Computed values

A Sn atom (in C8H26N4Sn; bonded to 4 N, and to Ge of the surface) of reacted Sn(NMe2)4 (turned into C8H26N4Sn (with H2 from the slab, on Ge)) on Si$_{0.5}$Ge$_{0.5}$(100) passivated with OH on the Si end and H on the Ge end of every dimer, switching sides from one dimer to the next in the row (0.82 nm⁻² coverage) was studied in HSE06 ΔSCF on r2SCAN+rVV10 geometries (remark: not checked against measurements; one random arrangement of the alloy; other products may be lower), where its ΔE$_B$(Sn 3d5/2) relative to Sn bonded to 4 N in gas-phase TDMASn equals -0.78 eV.

Within r2SCAN with a full core hole, an O atom (neighbours Ga at 1.86 Å (which has 4 O), Ga at 1.88 Å (4 O), Ga at 1.89 Å (5 O)) in amorphous phase of In-Ga-Zn-O with 1:4:1 cation stoichiometry (undefected host, quenched structure no. 4, broadening width 1 eV, energies corrected to reproduce the experimental peak in ZnO) (remark: not checked against measurements; a learned potential made the glass) is found to have an O K-edge XAS peak cross-section (1st of 2 peaks) of 1.08 Mb and an oxygen K-edge photoabsorption cross section at peak 2 of 2 of 0.98 Mb.

Within r2SCAN-D4//ωB97X-D3(BJ), the gas-phase protolysis Ni(Me-amd)2 + N2H4 → Ni(Me-amd)(NH2NH) + HMe-amd (HMe-amd: N,N'-dimethylacetamidine, Me-amd: N,N'-dimethylacetamidinate) (remark: the same calculation in ωB97M-V missed its lab check on transition metals' reaction enthalpies) is found to have a ΔH$_r$(T = 298 K) of 26.9 kJ mol⁻¹.

Within PBE0-D3(BJ)/SMD//B3LYP-D4, HF-mediated Si–O bond scission in the SiO$_2$ model cluster SiF$_3$-OSi(OH)$_3$ in water (cluster-continuum, 1 added explicit waters, etchant at 1 M, addition–elimination via an adduct) (remark: this method missed its lab check; rough, as its top isn't a saddle) is found to have a Gibbs free energy barrier at 25 °C (largest rise from the reactants or any preceding minimum) of 40.6 kJ mol⁻¹ and a log10(k$_{Eyring}$/s⁻¹) per bond at 25 °C with 1 mol/L etchant of 5.7.

Within RPBE, CuAl2 (I4/mcm) (C16 structure, in shear on (110) along [1-11], other stresses relaxed) (remark: not checked against measurements) is found to have a shear strain (engineering) at peak stress of 18.6 %.

Within PBEsol on r2SCAN+rVV10 geometries, (Ca, Hf) co-substituted perovskite BaTiO$_3$ (6 Ca on Ba sites and 6 Hf on Ti sites per 8 formula units) (monoclinic Cc, single special quasirandom structure at zero stress, pseudocubic axes a ≤ b ≤ c) (remark: not checked against measurements) is found to have a mean Born effective charge Z*$_{aa}$ of O of -2.77 e, a mean Born effective charge Z*$_{bb}$ of O of -2.77 e and an average c-axis Born charge of oxygen of -2.71 e.

An O atom (bonded to 1 In, 1 Ga and 2 Zn; 3.30 Å from the defect) at an O vacancy holding one H (charge +1; as H on metal; the missing O was bonded to 1 Ga and 3 Zn; nearest metals Zn at 1.8 Å, Zn at 1.8 Å, Zn at 2.2 Å, Ga at 2.7 Å and Zn at 3.3 Å) in amorphous In-Ga-Zn oxide (In:Ga:Zn = 1:1:2) was studied in r2SCAN (remark: not checked against measurements; a learned potential made the glass; without the cell's charged background, about 0.2 eV higher per unit of positive charge; with the core hole its sign may differ), where its ΔE$_B$(O 1s, initial state) with respect to the pristine-film O average equals 0.74 eV and its initial-state O 1s core-level shift (CLS) from the same atom's binding energy in the pristine structure equals 0.26 eV.

diffusion of the interstitial H along the (111) twin boundary in MnP-type NiSi was studied in r2SCAN (remark: not checked against measurements), where its energy of the defect at the boundary minus that of the same defect in bulk NiSi equals -0.81 eV.

Within HSE06, S on C's site next to a vacancy of C in 4H-SiC (P63mc) (on the hexagonal site of C and the quasi-cubic site of C, net spin 0 μB at charge +2 and 1 μB at charge +1) is found to have a ΔQ in the one-dimensional configuration coordinate diagram (+2/+1) of 2.84 amu^½ Å and a max. atomic displacement, +2/+1 of 0.40 Å.

Sb-doped InP (F-43m, 3.1×10²⁰ cm⁻³, 1.56% of P sites substituted) (neutral dopants in a periodic supercell, lattice constants fixed at the undoped r2SCAN+rVV10 values, without SOC) was studied in LAK on r2SCAN geometries (remark: not checked against measurements), where its number of free charge carriers in the host bands per impurity atom equals 0.00.

Within r2SCAN, chlorine trapped by the boron vacancy in HfB$_2$ (No. 191) (remark: not checked against measurements) is found to have a log10 of the vacancy concentration per host atom required to trap 50% of the Cl at 100 °C of -83.5, a log10 of the vacancy concentration per host atom required to trap 50% of the Cl at 400 °C of -46.6 and a log10 of the vacancy concentration per host atom required to trap 50% of the Cl at 800 °C of -29.5.

Within BEEF-vdW on rev-vdW-DF2 geometries, an ordered monolayer of the silanetriol C8H20O3Si (O-H* + R-Si(OH)3 → O-Si(OH)2R* + H2O, R = octyl) on monoclinic ZrO$_2$(-111) hydroxylated to 4.5 bridging OH nm⁻² (2.25 molecules/nm², 1 per cell) (remark: not checked against measurements; the silanes aren't cross-linked; protons moved, so the layer isn't quite the equation's product; includes a rearrangement of the surface) is found to have a ΔE$_{rxn}$ per molecule (vs uncoated surface + gas, negative if favourable) of -1.61 eV.

Within r2SCAN on r2SCAN+rVV10 geometries, 2H-WSe$_2$ (space group P63/mmc) with Fe replacing 4.17% of the W atoms (6.7×10²⁰ cm⁻³) (layered bulk, ordered neutral dopant array, undoped-host r2SCAN+rVV10 cell, -6m2 site, no SOC) (remark: not checked against measurements; another form is close in energy, and other methods may prefer it; one dopant per cell can't show mixed charge states) is found to have a number of free charge carriers in the host bands per impurity atom of 0.00.

Within r2SCAN, the (Pt$_{Si}$–Ge$_{Si}$) defect complex in diamond cubic Si (No. 227) (total magnetic moment 0 μB for q = +2 and 1 μB for q = +1) (remark: the pair isn't bound at some charges; one charge would lose its carrier to a band; this method missed its lab check) is found to have a charge-state transition level (2+/+) referenced to the VBM of -0.03 eV and a charge-state transition level (2+/+) under the CBM of 0.80 eV.

Within PBEsol on HSE06 geometries, the (v$_{C}$–Be$_{C}$) defect complex in diamond (C) (charge -3, spin 1/2, about Cs symmetry, nucleus: C with 4 C at 1.52 to 1.56 Å, 1.52 Å from the atom with the most spin, mean of 2 alike) (remark: not a gapped ground state in this method) is found to have an A$_{iso}$(¹³C) of -8.56 MHz, a ¹³C anisotropic hyperfine parameter b (A∥ = a + 2b) of 0.65 MHz and a spin-up minus spin-down electron count in the atom's Voronoi cell of 0.000 electrons.

The band of the rock of CH3 bonded to O (2 modes per cell) at the reacting site before the step OMe* → H2C=O* + H* (earlier: OMe is adsorbed alone) on bare Mo(110) (1.1 nm² cell) was studied in r2SCAN+rVV10 (remark: such values missed their lab check in r2SCAN+rVV10), where its intensity-weighted mean harmonic frequency equals 1161 cm-1 and its harmonic wavenumber with deuterium substituted for hydrogen equals 903 cm-1.

A C atom (bonded to H, 2 C and Co; C-C 1.50 to 1.51 Å, C-Co 2.02 Å) of intact adsorbed CoCp2 on bare (111)-oriented iridium surface (0.98 nm⁻² coverage) was studied in r2SCAN ΔSCF on r2SCAN+rVV10 geometries (remark: not checked against measurements; partly dissociated, with a bond stretched by over 18%; may be in another magnetic state), where its shift in C 1s core ionisation energy (binding energy plus adsorbate-free surface work function) relative to carbon attached to 4 H in CH$_4$ gas equals -1.97 eV, its initial-state C 1s binding energy shift (vs. C bound to 4 H in gaseous CH$_4$, work function of the adsorbate-free surface added) equals 2.27 eV and its final-state (FS) term of the C 1s CLS (ref. C bound to 4 H in CH$_4$ gas, adsorbate-free surface WF added) equals -4.24 eV.

An O atom (neighbours Ga at 1.86 Å (which has 4 O), Ga at 1.90 Å (4 O), In at 2.09 Å (5 O); 2.36 Å from the defect) at an O vacancy holding one H (charge +1; as H on metal; the missing O was bonded to 1 In and 2 Ga; nearest metals Ga at 1.7 Å, In at 2.1 Å, Ga at 2.3 Å, Ga at 3.2 Å and Ga at 3.4 Å) in a-InGaO (In:Ga = 1:5) was studied in r2SCAN ΔSCF (remark: not checked against measurements; a learned potential made the glass; without the cell's charged background, about 0.2 eV higher per unit of positive charge), where its O 1s core-level binding energy shift relative to the O average in the defect-free film equals 0.60 eV.

tetragonal (P42/nmc) Hf0.5Zr0.5O2 with Ba on 3.12% of the cation sites and compensating vacancies on 1.56% of the O sites (clamped to the polar phase's (111) plane at -2% biaxial strain, in its own lowest orientation, one quasi-random Zr16Hf15BaO63 cell) was studied in LDA (remark: the same calculation in r2SCAN+rVV10 missed its lab check; the tetragonal cell is distorted, and is tetragonal only on average), where its energy difference from the polar Pca2_1 film, E − E$_{film}$(Pca2_1) equals 5.4 meV per formula unit.

Within HSE06 on r2SCAN geometries, a Ga atom (bonded to 4 O at 1.77 to 1.93 Å) in a-InGaO (In:Ga = 1:2) (pristine, quenched model 7) (remark: such values missed their lab check; a learned potential made the glass) is found to have a ⁷¹Ga C_Q of -22.7 MHz.

Within r2SCAN, an In atom (bonded to 6 O; 2.29 Å from the defect) at an O vacancy holding one H (charge -1; as H on metal; the missing O was bonded to 1 In and 2 Ga; nearest metals Ga at 2.0 Å, Ga at 2.2 Å, In at 2.3 Å, In at 2.8 Å and In at 3.5 Å) in a-InGaO (In:Ga = 1:1) (remark: not checked against measurements; a learned potential made the glass; metals trap two of the electrons, and in HSE06 such forms are almost never as stable as charge +1; includes a lasting rearrangement of the glass; without the cell's charged background, about 0.2 eV higher per unit of positive charge; with the core hole its sign may differ) is found to have a ΔE$_B$(In 1s, initial state) with respect to the pristine-film In average of 0.29 eV and an initial-state In 1s core-level shift (CLS) from the same atom's binding energy in the pristine structure of 0.24 eV.

Within RPBE on r2SCAN geometries, a Pd$_{V}$ center in VN (No. 187) (remark: not checked against measurements) is found to have a heat of solution of palladium (references: bulk Pd and bulk V) of 5.18 eV.

NaCl (No. 225) (shear plane (111), shear direction [11-2], remaining stresses zero) was studied in r2SCAN, where its volumetric strain at a shear strain of 1.4% equals 0.0 %, its volumetric strain at a shear strain of 3.5% equals 0.2 %, its volumetric strain at a shear strain of 7% equals 0.5 %, its volumetric strain at a shear strain of 10.5% equals 1.0 %, its volumetric strain at a shear strain of 14% equals 1.7 % and its volumetric strain at a shear strain of 17.5% equals 2.7 %.

Within r2SCAN+rVV10, an antiparallel bilayer of CdI2-type ZnBr2 on GaSe sliding from AbbA BaC to AbbA CbA stacking (site order bottom to top, uppercase = anion, coherently strained layers) (remark: not checked against measurements; rough, as the fitted sliding curve is poor) is found to have a sliding energy barrier from AbbA BaC stacking of 12.43 meV per unit cell, a sliding barrier per area (out of AbbA BaC stacking) of 1.026 meV/Å² and a barrier to slide out of AbbA CbA stacking of 11.43 meV per unit cell.